Computed values

BaSrC4 (C2) | r2SCAN | magnetization M 0.00 μ_B/atom